Computed values

[PBEsol] LaRu4Sb12 (lanthanum ruthenium antimonide) (#204): cell volume per atom = 23.3 Å³/atom